DFT results

- K$_2$LiWCl$_6$ (#225): r2SCAN+rVV10 net magnetic moment 0.00 μB/atom
- LiCu$_3$S$_2$ (#72): r2SCANh net magnetic moment 0.00 μB/atom
- Na4SI2 (P-3m1): HSEsol net magnetic moment 0.00 μB/atom
- BaTlGeH (#156): HSE06 net magnetic moment 0.00 μB/atom
- KMo$_2$As$_2$ (#139): r2SCAN net magnetic moment 0.00 μB/atom
- LaCuSn2 (P4/nmm): r2SCAN net magnetic moment 0.00 μB/atom
- lithium zirconium nitride (#164): r2SCANh net magnetic moment 0.00 μB/atom
- Li2NiCuH6 (Fm-3m): r2SCAN net magnetic moment 0.00 μB/atom
- Ba2BiI (R-3m): r2SCAN net magnetic moment 0.00 μB/atom
- tetragonal AuCsBr3 perovskite (I4/mmm): r2SCAN+rVV10 net magnetic moment 0.00 μB/atom
- Ca$_4$ZrO$_6$ (#12): r2SCAN+rVV10 net magnetic moment 0.00 μB/atom
- Ca$_3$Au$_2$In (#123): r2SCAN net magnetic moment 0.00 μB/atom
- SrRhH$_7$ (#5): r2SCAN net magnetic moment 0.00 μB/atom
- TcCoSi (#62): r2SCAN net magnetic moment 0.00 μB/atom
- UIrIn (#189): r2SCAN net magnetic moment 0.00 μB/atom
- ScTiTaB6 (P-6m2): PBE net magnetic moment 0.00 μB/atom
- KCo$_2$ScS$_4$ (#164): r2SCAN+rVV10 net magnetic moment 0.00 μB/atom
- LaYO3 (R3c): r2SCAN net magnetic moment 0.00 μB/atom
- Na3LuCl6 (P21/c): HSE06 net magnetic moment 0.00 μB/atom
- YBiPo2Se (R3m): optB86b-vdW net magnetic moment 0.00 μB/atom
- Ac$_2$SbI$_3$ (#7): r2SCAN+D4 net magnetic moment 0.00 μB/atom
- ABW-type CsFeSiO$_4$: r2SCAN net magnetic moment 0.00 μB/atom
- zirconium dibromide (#160): optB86b-vdW net magnetic moment 0.00 μB/atom
- LiMn$_2$Sb$_2$ (#115): r2SCAN net magnetic moment 1.80 μB/atom